formula, system, theory, remark, result
"threefold-coordinated Si atom bonded to two Si and one O, close to the interface of HfO2/SiO2 on Si(001)", "0.6 Å into the Si from interface 1, the upper (001) face of Si against SiO2, total charge 0, reaction: Si-H + HF → Si-F + H2", RPBE, one path at one site in one model; not checked against measurements, ΔE‡ (forward) 0.57 eV; reverse barrier 2.61 eV; energy of the final state relative to the initial state -2.04 eV
"Ge dangling bond with mixed back-bonding (two O, one Ge) near GeO2-covered Ge(001), model 2", "1.1 Å into the amorphous GeO2 from interface 1, total charge 0, reaction: Ge• + H2 → Ge-H + H", r2SCAN+rVV10, one path at one site in one model; not checked against measurements, ΔE‡ (forward) 1.32 eV
near-interface As dangling bond back-bonded to three Ga atoms in HfO2/GaAs(110), "1.2 Å into the GaAs from interface 2, the lower (110) face of GaAs against HfO2, total charge +1, reaction: As-H + H in a bond of the channel → bare As + H2", HSE06, one path at one site in one model; the bonds that change differ from those named; the H2 is bound to the site; a doubtful saddle; no saddle lies above both ends; a lower spin state wasn't relaxed; not checked against measurements, ΔE‡ (forward) 1.98 eV
normal Si-Si bond near the interface between Si(001) and Si4O5N2, "0.1 Å into the amorphous Si4O5N2 from interface 2, total charge 0, reaction: Si-Si + HF → Si-F + H-Si", HSE06, one path at one site in one model; the reactants have a lower arrangement; not checked against measurements, ΔE‡ (forward) 1.56 eV; energy of the final state relative to the initial state 0.43 eV